rigid-ion Morse (force field) predicts that ordered SrZr0.5Ti0.5O3 [Pmm2] (remark: doubtful) has an average volume per atom of 13.3 Å³/atom. PBE+D3(BJ) predicts that AuAlI4 [R-3m] (at 0.5 GPa) has a relative volume variation of -1.864 %. r2SCAN meta-GGA predicts that BaSrIn6 [Fm-3m] (on the lattice of BaSrPb6) has a nearest-neighbor distance averaged over all atoms of 3.576 angstrom and an average In-site bond length (12 nearest neighbors) of 3.576 angstrom. DFT (PBEsol) predicts that a two-dimensional (2D) nanosheet of V3Se4S2 (in the unit cell of Sn3Se4S2) has a nearest-neighbor distance averaged over all atoms of 2.409 angstrom, a thickness between the outermost atoms of 2.695 angstrom and an average V-site bond length (6 nearest neighbors) of 2.519 angstrom.